Task: estimate the rev-vdW-DF2 result for cyclo[C(CH$_{2}$)CHCHCHCH]* on Rh(100).
Answer: nearest surface Rh distance from adsorbate C 2.13 Å and longest intra-adsorbate C-C bond length 1.48 Å